reaction Ru(C6H6)* + O* → Ru* + cyclo[CH(O)CHCHCHCHCH]* on Ru(10-11) / harmonic transition-state theory on rev-vdW-DF2 (remark: this method missed its lab check on barriers; the saddle is only one stage's, and another may be higher; DFT didn't follow the whole path) / lg(kf/s⁻¹) at 200 °C, site-normalised, unit coverages: -11.6 / lg(kf/s⁻¹) at 300 °C, site-normalised, unit coverages: -7.2 / lg(kf/s⁻¹) at 400 °C, site-normalised, unit coverages: -4.1 / log10 of the reverse rate constant in s⁻¹ at 300 °C, per site at unit coverages: 0.3
SiF2* dissociation to SiF* + F* over the hexagonal MoSi2(10-11) surface with Si termination / harmonic transition-state theory on RPBE//rev-vdW-DF2 / log10 of the forward rate constant in s⁻¹ at 200 °C: 8.0 / log10 of the forward rate constant in s⁻¹ at 300 °C: 8.7 / log10 of the forward rate constant in s⁻¹ at 400 °C: 9.2 / log10 of the reverse rate constant in s⁻¹ at 300 °C, per site at unit coverages: 9.3 / log10 of the reactive sticking probability at 300 °C: 0.0
bond scission of adsorbed CH2CHCHO that gives CH2CHCO* and H* on rhodium (111) / harmonic transition-state theory on RPBE//rev-vdW-DF2 / log10 of the forward rate constant in s⁻¹ at 200 °C: 11.3 / log10 of the forward rate constant in s⁻¹ at 300 °C: 11.7 / log10 of the forward rate constant in s⁻¹ at 400 °C: 11.9 / log10 of the reverse rate constant in s⁻¹ at 300 °C, per site at unit coverages: 8.0 / log10 of the reactive sticking probability at 300 °C: -0.8
surface reaction CH3C(O)CHCCH2_ads → CH3C(CH)O_ads + CH2C_ads on NiSi2(111), Si termination / harmonic transition-state theory on r²SCAN+rVV10//rev-vdW-DF2 (remark: the same calculation in rev-vdW-DF2 missed its lab check on barriers) / log10 of the forward rate constant in s⁻¹ at 200 °C: -2.6 / log10 of the forward rate constant in s⁻¹ at 300 °C: 0.2 / log10 of the forward rate constant in s⁻¹ at 400 °C: 2.1 / log10 of the reverse rate constant in s⁻¹ at 300 °C, per site at unit coverages: 6.3 / log10 of the reactive sticking probability at 300 °C: 0.0
NH* + O* → OH* + N* on Ir(111) / harmonic transition-state theory on RPBE//rev-vdW-DF2 / lg(kf/s⁻¹) at 200 °C, site-normalised, unit coverages: -2.0 / lg(kf/s⁻¹) at 300 °C, site-normalised, unit coverages: 0.7 / lg(kf/s⁻¹) at 400 °C, site-normalised, unit coverages: 2.6 / log10 of the reverse rate constant in s⁻¹ at 300 °C, per site at unit coverages: 3.9
reaction H2* + F* → HF* + H* on Si-terminated C54-TiSi2(111) / harmonic transition-state theory on rev-vdW-DF2 (remark: this method missed its lab check on barriers; DFT didn't follow the whole path) / lg(kf/s⁻¹) at 200 °C, site-normalised, unit coverages: -2.0 / lg(kf/s⁻¹) at 300 °C, site-normalised, unit coverages: -0.1 / lg(kf/s⁻¹) at 400 °C, site-normalised, unit coverages: 1.3 / log10 of the reverse rate constant in s⁻¹ at 300 °C, per site at unit coverages: 8.8
bond scission of adsorbed CH3OH that gives CH2OH* and H* on molybdenum (110) / harmonic transition-state theory on optB88-vdW//rev-vdW-DF2 (remark: the same calculation in rev-vdW-DF2 missed its lab check on barriers) / log10 of the forward rate constant in s⁻¹ at 200 °C: 5.3 / log10 of the forward rate constant in s⁻¹ at 300 °C: 6.4 / log10 of the forward rate constant in s⁻¹ at 400 °C: 7.3 / log10 of the reverse rate constant in s⁻¹ at 300 °C, per site at unit coverages: 2.0 / log10 of the reactive sticking probability at 300 °C: -2.4
reaction CH2C* → CH2* + C* on N-terminated ε-TaN(10-11) / harmonic transition-state theory on rev-vdW-DF2 (remark: this method missed its lab check on barriers) / log10 of the forward rate constant in s⁻¹ at 200 °C: -7.9 / log10 of the forward rate constant in s⁻¹ at 300 °C: -4.2 / log10 of the forward rate constant in s⁻¹ at 400 °C: -1.6 / log10 of the reverse rate constant in s⁻¹ at 300 °C, per site at unit coverages: -1.4
SiHI(ads) → SiI(ads) + H(ads) on CoSi(100) with mixed Co/Si termination / harmonic transition-state theory on RPBE//rev-vdW-DF2 (remark: a bond is so stretched that an adsorbate may be little more than its pieces) / log10 of the forward rate constant in s⁻¹ at 200 °C: 12.1 / log10 of the forward rate constant in s⁻¹ at 300 °C: 12.2 / log10 of the forward rate constant in s⁻¹ at 400 °C: 12.3
the reaction CHNH2* → CHNH* + H* on Ni/Si-terminated NiSi(111) / harmonic transition-state theory on rev-vdW-DF2 (remark: this method missed its lab check on barriers) / log10 of the forward rate constant in s⁻¹ at 200 °C: 4.6 / log10 of the forward rate constant in s⁻¹ at 300 °C: 6.1 / log10 of the forward rate constant in s⁻¹ at 400 °C: 7.2 / log10 of the reverse rate constant in s⁻¹ at 300 °C, per site at unit coverages: 2.1
CHCCHCHC* → CCHCHC* + CH* on Co(0001) / harmonic transition-state theory on RPBE//rev-vdW-DF2 / log10 of the forward rate constant in s⁻¹ at 200 °C: -0.7 / log10 of the forward rate constant in s⁻¹ at 300 °C: 1.7 / log10 of the forward rate constant in s⁻¹ at 400 °C: 3.4 / log10 of the reverse rate constant in s⁻¹ at 300 °C, per site at unit coverages: 6.9
AlFI2(ads) → AlI2(ads) + F(ads) on NiAl(110) with mixed Al/Ni termination / harmonic transition-state theory on optB88-vdW//rev-vdW-DF2 (remark: the same calculation in rev-vdW-DF2 missed its lab check on barriers; a bond is so stretched that an adsorbate may be little more than its pieces) / log10 of the forward rate constant in s⁻¹ at 200 °C: 5.4 / log10 of the forward rate constant in s⁻¹ at 300 °C: 6.7 / log10 of the forward rate constant in s⁻¹ at 400 °C: 7.7
surface step SiN(ads) → N(ads) + Si(ads) on NbSi2(10-12) with Si termination / harmonic transition-state theory on rev-vdW-DF2 (remark: this method missed its lab check on barriers) / log10 of the forward rate constant in s⁻¹ at 200 °C: 1.3 / log10 of the forward rate constant in s⁻¹ at 300 °C: 3.3 / log10 of the forward rate constant in s⁻¹ at 400 °C: 4.7
surface reaction Al(CH3)2Cl_ads → Al(CH3)Cl_ads + CH3_ads at the Al/Rh-terminated (110) surface of RhAl / harmonic transition-state theory on rev-vdW-DF2 (remark: this method missed its lab check on barriers) / log10 of the forward rate constant in s⁻¹ at 200 °C: 12.8 / log10 of the forward rate constant in s⁻¹ at 300 °C: 12.7 / log10 of the forward rate constant in s⁻¹ at 400 °C: 12.7 / log10 of the reverse rate constant in s⁻¹ at 300 °C, per site at unit coverages: 10.7 / log10 of the reactive sticking probability at 300 °C: 0.0
surface reaction Al(CH3)I_ads → AlI_ads + CH3_ads at the Al-terminated (001) surface of θ-CuAl2 / harmonic transition-state theory on RPBE//rev-vdW-DF2 / log10 of the forward rate constant in s⁻¹ at 200 °C: 3.9 / log10 of the forward rate constant in s⁻¹ at 300 °C: 5.3 / log10 of the forward rate constant in s⁻¹ at 400 °C: 6.2 / log10 of the reverse rate constant in s⁻¹ at 300 °C, per site at unit coverages: 7.2
surface reaction SiH2N(CH3)2* → SiHN(CH3)2* + H* on the Si-terminated MnP-type RhSi(011) surface (axes b < a < c) / harmonic transition-state theory on RPBE//rev-vdW-DF2 / log10 of the forward rate constant in s⁻¹ at 200 °C: 8.8 / log10 of the forward rate constant in s⁻¹ at 300 °C: 9.6 / log10 of the forward rate constant in s⁻¹ at 400 °C: 10.2 / log10 of the reverse rate constant in s⁻¹ at 300 °C, per site at unit coverages: 9.5
the reaction TaBr5* + SiH3* → TaBr4* + SiH3Br* on Si-terminated TaSi2(10-12) / harmonic transition-state theory on RPBE//rev-vdW-DF2 (remark: a lower path, on which other bonds change too, may exist; the barrier may be far too high, as the path may not begin at the reactant's lowest pose; only an estimate, as no saddle converged) / lg(kf/s⁻¹) at 200 °C, site-normalised, unit coverages: -2.7 / lg(kf/s⁻¹) at 300 °C, site-normalised, unit coverages: 0.0 / lg(kf/s⁻¹) at 400 °C, site-normalised, unit coverages: 2.0 / log10 of the reverse rate constant in s⁻¹ at 300 °C, per site at unit coverages: -1.9
CH3NH(ads) → CH2NH(ads) + H(ads) on Ti5Si3(0001) with mixed Si/Ti termination / harmonic transition-state theory on RPBE//rev-vdW-DF2 (remark: its magnetic state may differ from rev-vdW-DF2's; the program warned about an electronic state) / log10 of the forward rate constant in s⁻¹ at 200 °C: 4.5 / log10 of the forward rate constant in s⁻¹ at 300 °C: 5.9 / log10 of the forward rate constant in s⁻¹ at 400 °C: 6.9 / log10 of the reverse rate constant in s⁻¹ at 300 °C, per site at unit coverages: -0.7
*HCHO → *HCO + *H on Mo3Si(110) (Si-terminated) / harmonic transition-state theory on r²SCAN+rVV10//rev-vdW-DF2 (remark: the same calculation in rev-vdW-DF2 missed its lab check on barriers) / log10 of the forward rate constant in s⁻¹ at 200 °C: 7.7 / log10 of the forward rate constant in s⁻¹ at 300 °C: 8.6 / log10 of the forward rate constant in s⁻¹ at 400 °C: 9.3 / log10 of the reverse rate constant in s⁻¹ at 300 °C, per site at unit coverages: 11.6 / log10 of the reactive sticking probability at 300 °C: 0.0
TiNF2* decomposition to TiF2* + N* on the mixed N–Ti termination of TiN(100) / harmonic transition-state theory on optB88-vdW//rev-vdW-DF2 (remark: the same calculation in rev-vdW-DF2 missed its lab check on barriers) / log10 of the forward rate constant in s⁻¹ at 200 °C: -17.0 / log10 of the forward rate constant in s⁻¹ at 300 °C: -11.7 / log10 of the forward rate constant in s⁻¹ at 400 °C: -8.0 / log10 of the reverse rate constant in s⁻¹ at 300 °C, per site at unit coverages: 10.8
bond scission of adsorbed BH2F that gives BH2* and F* on tungsten (110) / harmonic transition-state theory on RPBE//rev-vdW-DF2 / log10 of the forward rate constant in s⁻¹ at 200 °C: 6.6 / log10 of the forward rate constant in s⁻¹ at 300 °C: 7.7 / log10 of the forward rate constant in s⁻¹ at 400 °C: 8.4 / log10 of the reverse rate constant in s⁻¹ at 300 °C, per site at unit coverages: 6.0 / log10 of the reactive sticking probability at 300 °C: 0.0
H2O* + I* -> HI* + OH* step on the Al-terminated Al3Ti(110) slab / harmonic transition-state theory on rev-vdW-DF2 (remark: this method missed its lab check on barriers; a lower minimum lies just before the saddle) / lg(kf/s⁻¹) at 200 °C, site-normalised, unit coverages: 6.9 / lg(kf/s⁻¹) at 300 °C, site-normalised, unit coverages: 7.7 / lg(kf/s⁻¹) at 400 °C, site-normalised, unit coverages: 8.3
surface reaction AlH(CH3)2I_ads → AlH(CH3)I_ads + CH3_ads on Al3Ta(110), Al termination / harmonic transition-state theory on rev-vdW-DF2 (remark: this method missed its lab check on barriers) / log10 of the forward rate constant in s⁻¹ at 200 °C: 4.6 / log10 of the forward rate constant in s⁻¹ at 300 °C: 5.9 / log10 of the forward rate constant in s⁻¹ at 400 °C: 6.7 / log10 of the reverse rate constant in s⁻¹ at 300 °C, per site at unit coverages: 2.2
reaction SiH4* + Cl* → SiH3* + HCl* on the Cu(111) surface / harmonic transition-state theory on optB88-vdW//rev-vdW-DF2 (remark: the same calculation in rev-vdW-DF2 missed its lab check on barriers) / lg(kf/s⁻¹) at 200 °C, site-normalised, unit coverages: 4.0 / lg(kf/s⁻¹) at 300 °C, site-normalised, unit coverages: 5.6 / lg(kf/s⁻¹) at 400 °C, site-normalised, unit coverages: 6.7 / log10 of the reverse rate constant in s⁻¹ at 300 °C, per site at unit coverages: 8.8